Simulation summary

crystal, theory, remark, result
gaseous BiCl2Br, PBE0-D3(BJ), -, Bi-Cl distance (centre to ligand) 2.426 Å; Bi-Br distance (centre to ligand) 2.572 Å; intrinsic atomic orbital charge on the central Bi 1.08 e; Bader charge on the central Bi 1.49 e
gaseous BiCl, PBE0-D3(BJ), spin-orbit coupling is treated only roughly, Bi-Cl distance (centre to ligand) 2.432 Å; intrinsic atomic orbital charge on the central Bi 0.37 e; Bader charge on the central Bi 0.54 e